Calculated properties

MgNi8 (space group I4/mmm) | MACE-MPA-0 (machine-learned potential) | atomic volume 11.4 A^3/atom
PbSi6CGe6 (space group Cm) | WC (remark: doubtful: it includes the strain energy of another functional's geometry) | formation enthalpy 0.20 eV per atom
ZnZr5 (space group P4/mmm) | DFT (PBEsol) | atomic volume 20.9 A^3/atom
Ti4C3O (space group Cmmm) | HSE06 hybrid DFT | density of states within about 0.2 eV of the Fermi energy 0.235 states/eV per atom
Al2Ga3Zr3 (space group Pmmm), -0.75% biaxial strain in the (100) plane | HSE06 hybrid DFT | atomic volume 18.0 A^3/atom
La2Ir4GePb3 (space group P-4m2) | DFT (PBEsol) | density of states within about 0.2 eV of the Fermi energy 0.573 states/eV per atom
Ga2InAgLa (space group Imm2) | PET-OMat-S (machine-learned potential) | formation enthalpy -0.45 eV per atom
CuLi4Br5 (space group R3m), +2% uniaxial strain along [11-20] | AM05 | average electron effective mass 0.36 m_e